* NiRh12Ir3 (P4/mmm): r²SCAN spontaneous magnetization 0.11 T, DOS spin polarization at E_F -3 %
* Pt₉PdCo₂ (P4/mmm): r²SCAN spontaneous magnetization 0.46 T, DOS spin polarization at E_F -12 %
* PaCs₂Br₅Cl (I4mm): r2SCAN+rVV10 spontaneous magnetization 0.035 T
* CoFeZrHf (F4̄3m): r²SCAN spontaneous magnetization 0.23 T, DOS spin polarization at E_F 41 %
* NiSr₂F₆ (P4₂/mnm): r2SCAN+U spontaneous magnetization 0.16 T
* YbNa₃F₇ (Cm): r²SCAN spontaneous magnetization 0.15 T, DOS spin polarization at E_F -99 %
* RhNi₄W (C2/m): r²SCAN spontaneous magnetization 0.25 T, DOS spin polarization at E_F -3 %
* Ti6MoAl5 (Cmmm): r²SCAN spontaneous magnetization 0.097 T, DOS spin polarization at E_F 4 %
* Pd₆NiMg₅ (Immm): r²SCAN spontaneous magnetization 0.043 T, DOS spin polarization at E_F -18 %
* Ag2CoV2S6 (C2/m): r²SCAN spontaneous magnetization 0.16 T
* TlAg2VCl6 (P1): r2SCAN+U+rVV10 spontaneous magnetization 0.095 T
* TiPaLiSe₄ (Imma): r2SCAN+rVV10 spontaneous magnetization 0.14 T, DOS spin polarization at E_F 100 %